Simulation summary

1. Al substitution for Si at the Σ11 (113)[1-10] symmetric tilt GB in fluorite CoSi2, one Si atom replaced by solute per 0.94 nm² of GB, 1.4 Å from the boundary plane: DFT (r2SCAN) (remark: not checked against measurements) segregation energy from a substitutional site in bulk CoSi2 (negative if bound) -0.59 eV